We ran PBEsol on Rh2CoAl3(110) [P4/mmm] (8.3 Å thick layer) and found that its E_vac − EF is 4.9 eV.
We ran SG4 on the (100) surface of Au4Ag3Sn2 [C2/m] (8.7 Å film) (remark: doubtful: the cells may differ in a second way, such as a distortion that only some of them made, so their differences needn't come from the stated change) and found that its E_vac − EF is 4.1 eV.
We ran HSE06 on Ta5Ru6Ni(001) [Immm] (19.1 Å thick layer) and found that its E_vac − EF is 4.8 eV.
When Pd3Au3Ag(0001) [P63/m] (11.7 Å thick layer) is calculated with HSE06, the E_vac − EF is 5.2 eV.
When MgNb2Rh3(110) [P4/mmm] (8.2 Å thick layer) is calculated with HSE06, the E_vac − EF is 4.4 eV.
When ZrCu2In(110) [Fm-3m] (4.5 Å thick layer) is calculated with r2SCAN, the E_vac − EF is 4.1 eV.
We ran PBEsol on BaSrPtSi(11-20) [R3m] (8.5 Å thick layer) and found that its E_vac − EF is 2.6 eV.
When V2RhC(11-20) [P63/mmc] (5.7 Å thick layer) is calculated with LDA, the E_vac − EF is 4.2 eV.
When RhPdNiAl(110) [F-43m] (6.3 Å thick layer) is calculated with r2SCAN, the E_vac − EF is 4.7 eV.
We ran optB86b-vdW on the (11-20) surface of Pd2AsTe [P-6m2] (4.0 Å film) (remark: doubtful) and found that its E_vac − EF is 4.7 eV.
When Ti2TaRh3(110) [P4/mmm] (8.2 Å thick layer) is calculated with r2SCAN, the E_vac − EF is 4.3 eV.
When W2TiVO8(100) [Imm2] (10.1 Å thick layer) is calculated with r2SCAN (remark: doubtful), the E_vac − EF is 4.3 eV.
When Hf4RuZn3(110) [P4/mmm] (11.5 Å thick layer) is calculated with PBEsol, the E_vac − EF is 4.3 eV.
When the (010) surface of Au3Sn2Sb [C2/c] (8.5 Å film) is calculated with r2SCAN, the E_vac − EF is 4.5 eV.
We ran PBEsol on TaMo5(10-10) [P-3m1] (3.9 Å thick layer) and found that its E_vac − EF is 4.2 eV.
We ran WC on a thin (110)-oriented layer of NiAu2Zn (roughly 8 Å in thickness, outermost Au sites occupied by Pd) and found that its E_vac − EF is 4.6 eV.
When a (11-20) film of NiF3 (about 10 Å thick) is calculated with PBEsol, the E_vac − EF is 8.3 eV.
We ran rev-vdW-DF2 on the (010) surface of Sc2HfPd3Ge3 [Amm2] (5.8 Å film) and found that its E_vac − EF is 3.7 eV.
When Heusler YAg2In(110) (7.3 Å thick layer) is calculated with HISS, the E_vac − EF is 3.9 eV.
We ran LDA on the (010) surface of SrPd2Sb [Pnma] (10.6 Å film) and found that its E_vac − EF is 3.5 eV.
When the (001) surface of Ti2Sn [Cmcm] (11.1 Å film) is calculated with r2SCAN+D3(BJ), the E_vac − EF is 4.2 eV.
When TiB2 (P6/mmm) is measured, the work function is 4.19 eV. When the (10-11) surface of AlB2-type TiB2 [P6/mmm] (12.1 Å film) is calculated with PBEsol, the E_vac − EF is 4.6 eV.
When the (11-20) surface of V2CoNi2Si4 [P3m1] (3.8 Å film) is calculated with r2SCAN, the E_vac − EF is 4.6 eV.
When the (100) surface of Ba2SnBi2 [P4/mbm] (12.6 Å film) is calculated with r2SCAN+SOC, the E_vac − EF is 2.8 eV.
We ran HSE06 on Ti5Ta(10-10) [P-62m] (13.0 Å thick layer) and found that its E_vac − EF is 3.2 eV.
We ran HSE06 on Sc5In2Al(100) [I4/mmm] (4.5 Å thick layer) and found that its E_vac − EF is 3.2 eV.
When MgScHf(100) [P4/nmm] (6.3 Å thick layer) is calculated with HSE06, the E_vac − EF is 3.4 eV.
We ran optB88-vdW on SrPd2Sb2(100) [P4/nmm] (9.3 Å thick layer) and found that its E_vac − EF is 4.0 eV.
We ran HSE12 on Fe2Pt2PdNi(010) [Cm] (3.8 Å thick layer) and found that its E_vac − EF is 4.8 eV.
We ran GAM on V8Pt(101) [I4/mmm] (11.4 Å thick layer) and found that its E_vac − EF is 3.6 eV.
We ran r2SCAN on RhCu5(110) [P4/mmm] (3.7 Å thick layer) and found that its E_vac − EF is 4.8 eV.
When HfAgCuIn(110) [F-43m] (6.9 Å thick layer) is calculated with PBEsol, the E_vac − EF is 4.6 eV.